| crystal | space group | case | theory | remark | result |
|---|---|---|---|---|---|
| Mg2Zr5O12 | P-1 | - | r2SCAN | without LO-TO splitting | highest-frequency Γ mode without LO–TO splitting 756 cm^-1 |
| half-Heusler NbIrSn | - | - | r2SCAN | signs depend on the cell's orientation | linear electrooptic coefficient r41 (ionic term) -0.93 pm/V |
| LaCuSe2 | P2/m | - | r2SCAN+rVV10 | - | vib. free energy (50 K) 22 meV atom⁻¹; vib. free energy (100 K) 17 meV atom⁻¹; vib. free energy (200 K) -8 meV atom⁻¹; vib. free energy (298 K) -44 meV atom⁻¹; vib. free energy (600 K) -200 meV atom⁻¹; vib. free energy (1000 K) -465 meV atom⁻¹ |
| iron scandium indium oxide (FeScIn2O6) | R3, rhombohedral | 600 K | r2SCAN+U | - | lattice thermal conductivity (kL) 5.3 W/m·K; kL (no isotope scattering) 5.3 W/m·K; phonon thermal conductivity κph in grains of size 100 nm 3.7 W/m·K; lattice contribution to the thermal diffusivity 1.6 mm²/s; CV 3.28 MJ/(m³ K); heat-capacity-weighted mean anharmonic linewidth relative to frequency (%) 4.2 |